Compound, Space group, Case, Functional, Volume [Å3/atom]
Cu1 Hf1 Pd1 Pt1, I-4m2, (001)-plane biaxial strain: +2.4%, MACE-MPA-0 (machine-learned potential), 16
Nb1 Ta4, P-1, -, r2SCAN, 18